Calculated properties

Pt(MeCp)Me3 adsorbed on θ-TaN(0001), with a full layer of NH in the places of the next N, molecularly adsorbed at 1.12 per nm² by r2SCAN+rVV10 (remark: an idealized termination) -> slab deformation energy 0.02 eV, adsorbate contribution to the deformation energy 0.00 eV, interaction energy of the strained adsorbate and surface in the distortion/interaction analysis -0.74 eV, E_ads,nl (nonlocal dispersion part of the adsorption energy) -0.59 eV
zero-bias junction of FE Hf0.5Zr0.5O2(001) (Pca2_1) with Ti-terminated TiN(111) on both sides, t = 8 cation layers, ordered alloy, B1 TiN strain-matched to the film, abrupt monodomain model, P = 0 for cubic fluorite, 1/2 excess H per outermost cation at the top interface, P pointing from bottom to top by PBEsol on r2SCAN+rVV10 geometries (remark: the same calculation in HSE06 missed its lab check) -> electron barrier height for polarization directed away from the interface 0.83 eV, Schottky barrier for electrons Φ_Bn (P toward the contact) 1.27 eV, hole barrier height for polarization directed away from the interface 3.23 eV, hole SBH at the interface on the head side of the polarization vector 2.78 eV
α-cristobalite SiO2(101) with a single-silanol density of 4.9 nm⁻², band of the O-H stretch of hydrogen-bonded OH bonded to Si (one mode per cell) at the reacting site before the step Zn-O-H* + Hf(NMe2)4 → Zn-O-Hf(NMe2)3* + HNMe2 (earlier: ZnMe2 binds at O-H and loses Me as CH4, then H2O replaces the grafted group's Me with OH, releasing CH4), 1.6 nm² per periodic cell by rev-vdW-DF2 (remark: not checked against measurements) -> per-cell infrared absorption intensity for light polarized normal to the surface 300 km/mol
monoclinic HfO2 in P21/c, Ba on Hf's site next to interstitial F, charge -1, on the O site with 3 Hf at 2.04 to 2.14 Å, atom: F with 3 Hf at 2.15 to 2.67 Å, 6 O at 2.26 to 2.75 Å and 1 Ba at 2.42 Å, part of the defect by DFT (r2SCAN) -> ground-state q_Bader(F) -0.80 e
4H-CSi in P6_3mc, no. 186, Si-site As adjacent to Si-site vanadium, 4H polytype, charge 0, spin 1, on the hexagonal site of Si and the quasi-cubic site of Si, about Cs symmetry, nucleus: As with 4 C at 1.89 to 1.94 Å, part of the defect, 3.17 Å from the atom with the most spin by DD-PBE0 on HSE06 geometries (remark: the isotropic part lacks core polarization) -> A_iso(⁷⁵As) 80.1 MHz, b(⁷⁵As) (anisotropic hf term, A∥ = a + 2b) 2.32 MHz
the gas-phase protolysis Al(CH3)3 + CH3C(O)OH → Al(CH3C(O)O)(CH3)2 + CH4 by ωB97X-D3(BJ) -> entropy of reaction at 298 K and 1 bar -47.9 J/(mol K), zero-point energy correction to the reaction enthalpy 1.8 kJ mol⁻¹
junction of amorphous HfO2 and amorphous SiO2 between TiN(001) slabs with its oxygen content raised by 1.7 atoms per square nanometer, Ti atom (bonded to 6 N at 2.05 to 2.13 Å; 3.1 Å from the defect's centre; 2.1 Å into the electrode from the electrode's outer plane against the amorphous HfO2) at interstitial H (1.0 Å outside the electrode's outer plane against the amorphous HfO2) in a stack by PBEsol ΔSCF on r2SCAN geometries (remark: atoms' shifts narrowly missed their lab check; one small model of the interface; the stack has a lower, rebuilt form) -> Ti 2p core-level shift relative to the same atom in the defect-free structure 0.10 eV, initial-state contribution to the Ti 2p core-level shift relative to the same atom without the defect 0.20 eV, core-hole screening contribution to the Ti 2p shift with respect to the same atom in the absence of the defect -0.10 eV
a Si dangling bond (backed by two O and one Si) with added Br near the interface of SiO2 on Si(001) (model 2), 0.9 Å into the amorphous SiO2 from interface 1 by HISS (remark: one site in one model; the defect moves or rebonds away from this site; the site was built around H, so may be tight; a lower structure may be missing; its depth differs with its charge; not checked against measurements) -> binding energy relative to an isolated Br atom with the Fermi level at the Si valence band maximum (positive = bound) 1.64 eV, energy gained on binding a free bromine atom when the Fermi level lies at silicon mid-gap 2.35 eV, E_b vs. free Br atom (E_F = E_C of Si, positive if bound) 3.05 eV